Computed values

When NiAs-type chromium antimonide (space group P63/mmc, No. 194) (+2% strain along the [11-20] axis, no transverse cell relaxation) is calculated with GGA-PBE, the density of electronic states g(E) within roughly 0.2 eV on either side of the Fermi level is 0.550 states/eV per atom, the mean Fermi speed is 4.630 10⁵ m/s, the spin polarization ratio near the Fermi energy is 37.12 %, the maximum spin magnetic moment on a single atom is 2.907 μ_B, the strain-induced change in total energy is 3.178 meV/atom and the uniaxial stress (tension positive) is 2.406 GPa. In the lab, unstrained CrSb (P63/mmc) shows an ordered moment of 2.84 μB (for Cr, 290 K). We ran GGA-PBEsol on LaBiSc2O6 (space group P3m1) (on the lattice of LaYSc2O6) and found that its computed bandgap is 1.90 eV. When antifluorite lithium sulfide is calculated with HSE06@PBE, the computed min. direct gap is 5.401 eV. When Fe2SiP (space group Pmc21, No. 26) ((100)-layered antiferromagnetic order) is calculated with GGA-PBE, the net magnetic moment μ is 0.00 Bohr magnetons per atom. When Cd2Mg3O5 (space group I-4m2, No. 119) is calculated with GGA-PBEsol, the volume per atom is 13.5 Å³/atom. When TaNbCo4 (space group P-6m2, No. 187) (biaxially strained by -2.4% in the (0001) plane) is calculated with GGA-PBE, the density of electronic states g(E) within roughly 0.4 eV on either side of the Fermi level is 1.414 states/eV per atom and the maximum spin magnetic moment on a single atom is 0.000 μ_B. We ran PBE+U on CsCo2F5 (space group Imma, No. 74) and found that its net magnetic moment μ is 0.00 Bohr magnetons per atom. We ran GGA-PBEsol on In2AlAs2Sb (space group P3m1, No. 156) (under an applied pressure of 2 GPa) and found that its volume per atom is 27.4 Å³/atom.